{"compound": "AgIn2PSe2", "space_group": "#119", "method": "PET-OMat-S (machine-learned potential)", "elastic constant C44 [GPa]": 24.72, "Poisson's ratio (Hill average)": 0.327, "longitudinal speed of sound in a polycrystal [km/s]": 3.768, "transverse speed of sound in a polycrystal [km/s]": 1.911, "elastic Debye temperature [K]": 209.7}
{"compound": "ZrPdGa", "space_group": "P63/mmc", "method": "DFT-r2SCAN", "formation energy [eV per atom]": -0.78}